Computed values

1. TaTiGe2Si2(100) slab (C2, monoclinic), 6.4 Å film: PBEsol density of states within about 0.2 eV of the Fermi level 0.544 states/eV per atom